{"formula": "4H-silicon carbide", "case": "interstitial hydrogen complexed with silicon-site vanadium, 4H polytype, charge +1, spin 1/2, on the quasi-cubic site of Si, about C1 symmetry, nucleus: C with 4 Si at 1.85 to 1.89 Å, 3.95 Å from the atom with the most spin", "xc": "DD-PBE0 on HSE06 geometries", "isotropic ¹³C hyperfine coupling a [MHz]": 9.21, "axial ¹³C hyperfine coupling b (A∥ = a + 2b) [MHz]": 1.27, "net spin on the atom (in its Voronoi cell) [electrons]": 0.010}